DFT results

At the vdW-DF3-opt2 level, PdPbF₆ (R3̄m) shows a volume of 13.5 Å³ per atom.
According to PBEsol, Ba₂Cu₃Se₂Te₂ (I4/mmm) has a volume of 26.2 Å³ per atom.